Simulation summary

compound, case, method, remark, harmonic wavenumber [cm-1]
amorphous SiO2 slab bearing 4.1 OH per square nanometer of surface, "band of the O-H stretch of hydrogen-bonded OH bonded to Si (the highest in wavenumber of 3 such; one mode per cell) at the reacting site after the step O-H* + SiMe3(OEt) → O-SiMe2(OEt)* + CH4, cell area 1.5 nm²", DFT (PBEsol), "such values missed their lab check in r2SCAN+rVV10; one small patch, and a learned potential made the glass; the product may have lower forms", 3175